Computed values

NbGe5 in P-1, no. 2, no spin by r2SCAN → theoretical electronic band gap 0.00 eV
TiFeAs in Pnma, no. 62 by r2SCAN → G-modulus 78 GPa, modulus of elasticity in tension 200 GPa
(411)-oriented Fe5Al4 surface in I4/mmm, no. 139 by r2SCAN → work function 4.53 eV
NbVAsP in P21/m, (101) surface by r2SCAN → work function 4.38 eV
PoBr3 in P-1 by r2SCAN+rVV10 → crystallographic density D_x 5.34 g cm⁻³, cohesion energy 2.18 eV per atom
Ag2Ta2Se5 in R-3m, no. 166 by r2SCAN+rVV10 → volume 20.8 Å³/atom
GaGeSi2N5 in Cm by r2SCAN → theoretical minimum vertical gap between the valence and conduction bands 2.97 eV
V3Tc2C3 in I4/mmm by r2SCAN → net magnetization 0.00 μB per atom
Li2YbGeTe4 in I-42m by r2SCAN+rVV10 → crystallographic density D_x 5.64 g cm⁻³, decomposition energy ΔE_d (compound minus competing phases) 81 meV per atom, cohesion energy 3.31 eV per atom
Ca3Al2As4 in C2/c, no. 15 by r2SCAN+rVV10 → volume 23.9 Å³/atom
ScGaTe2Se in P-3 by r2SCAN+rVV10 → volume 28.6 Å³/atom
Sr3SnOS4 in R3c, no. 161 by r2SCAN → theoretical electronic band gap 2.73 eV